crystal, case, method, remark, result
clean RuAl(110) surface, "ordered monolayer of the thiol C6HF5S (R-SH → RS* + ½ H2, R = pentafluorophenyl)", rev-vdW-DF2, "not checked against measurements; r2SCAN+rVV10's magnetism here may be an artefact; a small difference, which magnifies errors; at one density or more, a packing with broken molecules is lower, so the layer may not last", energy change per molecule added on taking the packing density from 2.66 to 3.19 per nm² (negative if energy is released) -1.9 eV; energy change per molecule added on taking the packing density from 3.19 to 3.99 per nm² (negative if energy is released) -1.9 eV
clean Ir(111), "ordered monolayer of the phosphonic acid C6H6F9O3P (R-PO(OH)2 → RPO3H* + ½ H2, R = 1H,1H,2H,2H-perfluorohexyl)", optB88-vdW on rev-vdW-DF2 geometries, "not checked against measurements; a thicker slab probably binds a little more strongly; a small difference, which magnifies errors", energy change per molecule added on taking the packing density from 2.24 to 2.62 per nm² (negative if energy is released) -2.7 eV; energy change per molecule added on taking the packing density from 2.62 to 3.14 per nm² (negative if energy is released) -3.0 eV
clean Ta(110), "ordered monolayer of the carboxylic acid C13H10O2 (R-COOH → RCOO* + ½ H2, R = biphenyl-4-yl)", BEEF-vdW on rev-vdW-DF2 geometries, "not checked against measurements; a small difference, which magnifies errors; at one density or more, a carboxylate has bent over, and binds through its carbon too", energy change per molecule added on taking the packing density from 3.72 to 4.35 per nm² (negative if energy is released) -2.3 eV; energy change per molecule added on taking the packing density from 4.35 to 5.21 per nm² (negative if energy is released) 1.9 eV
clean Au(111), "ordered monolayer of the carboxylic acid C3H6O2 (R-COOH → RCOO* + ½ H2, R = ethyl)", rev-vdW-DF2, "not checked against measurements; without the herringbone reconstruction; a small difference, which magnifies errors", energy change per molecule added on taking the packing density from 3.92 to 4.58 per nm² (negative if energy is released) -0.3 eV; energy change per molecule added on taking the packing density from 4.58 to 5.49 per nm² (negative if energy is released) 0.1 eV
clean RuO₂(110) surface, "ordered monolayer of the carboxylic acid C5H10O2 (R-COOH → RCOO* + H*, R = butyl, H* on a surface anion)", rev-vdW-DF2, "not checked against measurements; r2SCAN+rVV10's magnetism here may be an artefact; a small difference, which magnifies errors; at one density or more, without spin, though the layer may be magnetic", energy change per molecule added on taking the packing density from 2.55 to 3.40 per nm² (negative if energy is released) -1.4 eV
clean Cu(110), "ordered monolayer of the phosphonic acid C6H7O3P (R-PO(OH)2 → RPO3H* + ½ H2, R = phenyl)", r2SCAN+rVV10 on rev-vdW-DF2 geometries, "not checked against measurements; a thicker slab binds a little more weakly; a small difference, which magnifies errors", energy change per molecule added on taking the packing density from 3.19 to 3.72 per nm² (negative if energy is released) -3.9 eV
bare GaN(10-10), "ordered monolayer of the phosphonic acid C2H7O3P (R-PO(OH)2 → RPO3H* + H*, R = ethyl, H* on a surface anion)", rev-vdW-DF2, "not checked against measurements; a small difference, which magnifies errors; at one density or more, protons moved, so the layer isn't quite the equation's product", energy change per molecule added on taking the packing density from 2.43 to 3.04 per nm² (negative if energy is released) -5.8 eV; energy change per molecule added on taking the packing density from 3.04 to 4.06 per nm² (negative if energy is released) -1.7 eV
pristine m-ZrO₂(001), "ordered monolayer of the sulfonic acid C6H6O3S (R-SO3H → RSO3* + H*, R = phenyl, H* on a surface anion)", optB88-vdW on rev-vdW-DF2 geometries, "not checked against measurements; the surface may rebuild to a lower form; a small difference, which magnifies errors; at one density or more, includes a rearrangement of the surface", energy change per molecule added on taking the packing density from 2.48 to 3.73 per nm² (negative if energy is released) -2.7 eV
"bare CoSi2(111), ending in a Si-Co-Si trilayer", "ordered monolayer of the carboxylic acid C5H10O2 (R-COOH → RCOO* + ½ H2, R = butyl)", r2SCAN+rVV10 on rev-vdW-DF2 geometries, "not checked against measurements; a small difference, which magnifies errors", energy change per molecule added on taking the packing density from 3.28 to 4.10 per nm² (negative if energy is released) -2.8 eV
"fully OH-capped 4H-SiC(0001) surface, one OH per topmost Si", "ordered monolayer of the aminosilane C8H21NSi (O-H* + R-SiMe2(NMe2) → O-SiMe2R* + HNMe2, R = butyl)", r2SCAN+rVV10 on rev-vdW-DF2 geometries, "not checked against measurements; on the hexagonally stacked one of this polytype's two terraces; a small difference, which magnifies errors", energy change per molecule added on taking the packing density from 2.04 to 2.44 per nm² (negative if energy is released) 0.4 eV
"Si(111), with one OH on each top Si atom", "ordered monolayer of the silanetriol C12H28O3Si (O-H* + R-Si(OH)3 → O-Si(OH)2R* + H2O, R = dodecyl)", BEEF-vdW on rev-vdW-DF2 geometries, "not checked against measurements; the silanes aren't cross-linked; a small difference, which magnifies errors", energy change per molecule added on taking the packing density from 3.13 to 3.91 per nm² (negative if energy is released) -0.4 eV
clean Ni(111), "ordered monolayer of the thiol C6H6S (R-SH → RS* + ½ H2, R = phenyl)", rev-vdW-DF2, "not checked against measurements; a small difference, which magnifies errors; at one density or more, a ring has leant over, and binds through its carbons", energy change per molecule added on taking the packing density from 3.21 to 3.85 per nm² (negative if energy is released) -1.6 eV; energy change per molecule added on taking the packing density from 3.85 to 4.81 per nm² (negative if energy is released) -1.5 eV